{"formula": "CsRbSn2O3", "sg": "R-3m", "case": "neutral Rb vacancy, 28-atom cell, from the pure elements", "xc": "BEEF-vdW", "remark": "doubtful: it includes the strain energy of another functional's geometry", "formation energy [eV]": 2.48}
{"formula": "Ba2LiAg3Ge4", "sg": "P-4m2", "xc": "DFT (r2SCAN)", "density [g/cm³]": 6.463, "mean distance to the nearest neighbour [Å]": 2.842, "lattice constant a [Å]": 4.610, "lattice constant c [Å]": 10.83, "mean distance from Ge to its 4 nearest neighbours [Å]": 2.682}